| compound | case | theory | remark | result |
|---|---|---|---|---|
| (2×1) dimer reconstruction of silicon (100) bearing one chemisorbed hydrogen atom on each dimer atom | reaction Si-H* + TaF5 → Si-TaF4* + HF (ligand exchange on a hydrogen-ended surface), cell area 1.18 nm² | HSE06-D3(BJ)//r2SCAN+rVV10 with a ωB97M-V cluster correction | not checked against measurements | activation barrier (from the adsorbed state) 1.90 eV; transition-state energy (relative to the separated reactants) 1.24 eV; reverse barrier (from the adsorbed products) 0.46 eV; overall barrier (largest rise from any state to a later one, desorption included) 1.90 eV |
| unmodified rhenium (0001) | ordered monolayer of the phosphonic acid C6H7O3P (R-PO(OH)2 → RPO3H* + ½ H2, R = phenyl), 2-molecule cell, 3.81 molecules/nm² | optB88-vdW on rev-vdW-DF2 geometries | this kind of calculation missed its lab check; such changes were mostly too negative; noisy by about 0.05 eV | change in work function on coating -2.59 eV |